crystal, space group, system, theory, specific surface energy [J/m2]
ε-Fe2N-type W2C (10-11) surface, -, -, DFT-r2SCAN, 2.9
Cd1 Cs1 Ho1 Te3 (010) surface, #63, -, r2SCAN+rVV10, 0.3
Ag2 Cd1 S3 Se1 Si1 (110) surface, #8, -, DFT-r2SCAN, 0.4
Ag2 Ge1 Hg1 S1 Te3 (20-1) surface, #8, -, DFT-r2SCAN, 0.3
Be1 Dy1 Fe4 (10-10) surface, #191, -, DFT-r2SCAN, 1.9
Cs2 O4 W1 (111) surface, #62, -, r2SCAN+rVV10, 0.3
O1 Sc2 Sn1 (110) surface, #62, -, DFT-r2SCAN, 0.9
Br2 Pt1 Te1 (110) surface, #2, -, r2SCAN+rVV10, 0.3
K1 Li2 P1 (10-10) surface, #191, -, DFT-r2SCAN, 0.3
Ga1 Hf1 Zn1 (11-20) surface, #187, -, DFT-PBEsol, 1.7
3R-CaGe2 (11-26) surface, #166, -, r2SCAN+rVV10, 1.1
Cd4O3S, I-42m, (101) surface, DFT-r2SCAN, 0.8
La1 O6 Ta1 Ti1 (001) surface, #33, -, DFT-r2SCAN, 1.2
Ag1 Al1 Cd2 Se4 (102) surface, #121, -, DFT-r2SCAN, 0.4
double perovskite Sr2LuBiO6 (111) surface, -, -, DFT-r2SCAN, 1.3
Cu2ZnSiTeSe3, Cm, (010) surface, r2SCAN+rVV10, 0.7